First-principles data

Q: What does PET-OMat-S (machine-learned potential) give for Y2ZnO4 [R3m] (-4.5% biaxial strain in the (11-20) plane, other dimensions held)?
A: The energy relative to the unstrained structure is 48.65 meV atom⁻¹ and the average in-plane stress (tensile positive) is -13.04 GPa.